r2SCAN predicts that In2GeSiO7 (Cm) ((010)-plane biaxial strain: +2%, cell clamped out of plane) (remark: doubtful) has a hole mass (harmonic mean over directions) of 1.839 m_e.
PBE predicts that Cs2CuScI6 (Fm-3m) has a hole mass (harmonic mean over directions) of 0.705 m_e.
PBEsol gives ScGaAl2O6 (P-3m1) a hole mass (harmonic mean over directions) of 0.813 m_e.
r2SCAN gives rubidium chloride (Fm-3m) (at the lattice parameters of KCl) (remark: doubtful) a hole mass (harmonic mean over directions) of 1.408 m_e.
r2SCAN+rVV10 gives ordered Sn0.75Si0.25O2 (Pmmm) (biaxially strained by -1% in the (010) plane) a hole mass (harmonic mean over directions) of 1.803 m_e.
PBE predicts that ScAlO3 (R3c) (+2% biaxial strain in the (0001) plane) has a hole mass (harmonic mean over directions) of 1.006 m_e, an energy relative to the unstrained cell of 10.80 meV/atom and a mean in-plane stress, positive in tension of 8.712 GPa.
r2SCAN predicts that Mg3NCl3 (Pm-3m) (remark: doubtful) has a hole mass (harmonic mean over directions) of 0.731 m_e.
PBE+D3(BJ) gives ordered W0.5Mo0.5S2 (P-6m2) a hole mass (harmonic mean over directions) of 0.675 m_e.
LDA gives Sc2GaAlO6 (Cm) (remark: doubtful) a hole mass (harmonic mean over directions) of 1.786 m_e.
WC predicts that Ba3SrZr2O8 (Amm2) (+3% uniaxial strain parallel to [001]) (remark: doubtful) has a hole mass (harmonic mean over directions) of 1.496 m_e.
AM05 predicts that cubic perovskite rubidium lead triiodide (at the lattice parameters of CsPbI3) has a hole mass (harmonic mean over directions) of 0.137 m_e.
PBE+D3(BJ) predicts that ordered SnS1.25Se0.75 (P3m1) ((0001)-plane biaxial strain: -1.5%, cell clamped out of plane) (remark: doubtful: the gap is so narrow that the bands may be inverted) has a hole mass (harmonic mean over directions) of 0.560 m_e.
MS2 gives ordered PbS0.5Se0.5 (P3m1) a hole mass (harmonic mean over directions) of 0.360 m_e.
LDA predicts that Cu4In3GaO8 (P2/m) (+2% uniaxial strain parallel to [100]) (remark: doubtful: the gap is so narrow that the bands may be inverted) has a hole mass (harmonic mean over directions) of 1.452 m_e.
LDA predicts that Mg3AsH3 (Pm-3m) has a hole mass (harmonic mean over directions) of 0.629 m_e.
PBEsol predicts that ordered Zr0.25Ti0.75O2 (P2/m) (biaxially strained by +3% in the (100) plane) has a hole mass (harmonic mean over directions) of 2.346 m_e.
PBEsol predicts that BAl3As4 (Amm2) has a hole mass (harmonic mean over directions) of 0.185 m_e.
PBEsol gives SrC2N2S2 (C2/c) (remark: doubtful) a hole mass (harmonic mean over directions) of 1.516 m_e.
PBEsol gives PbV2O6 (Pnma) (+1.2% shear strain between [001] and [010]) a hole mass (harmonic mean over directions) of 1.675 m_e, an energy relative to the unstrained cell of 0.251 meV/atom and a shear stress of 0.539 GPa.
r2SCAN predicts that ordered MoSe1.5Te0.5 (P3m1) (biaxially strained by +0.5% in the (0001) plane) has a hole mass (harmonic mean over directions) of 1.011 m_e.
PBEsol predicts that Pb3ZrTi2O9 (Pm) (biaxially strained by +3.6% in the (001) plane) has a hole mass (harmonic mean over directions) of 0.609 m_e, an energy relative to the unstrained cell of 18.67 meV/atom and a mean in-plane stress, positive in tension of 6.161 GPa.
revPBE predicts that yttrium orthoaluminate (I4/mcm) (remark: doubtful) has a hole mass (harmonic mean over directions) of 0.987 m_e.
r2SCAN+rVV10 gives Sn3S5Se (P3m1) a hole mass (harmonic mean over directions) of 0.555 m_e.
vdW-DF2 gives MgCd4ZnS6 (P3m1) a hole mass (harmonic mean over directions) of 0.476 m_e.